1. monoclinic RbHgF₂Br (P2₁/m), (110) slab, 11.7 Å film: HISS E_vac − E_VBM 8.14 eV
2. orthorhombic V₂MoFe (Pmma): GGA-PBEsol DOS near EF (about ±0.4 eV) 0.894 states/eV per atom, spin polarization near the Fermi level 13.24 %, VRH shear modulus G 97.39 GPa, VRH Young's modulus 257.3 GPa, maximum zone-centre phonon frequency ω_max of the modelled cell 316.6 cm⁻¹, highest spin moment of any atom 0.554 μB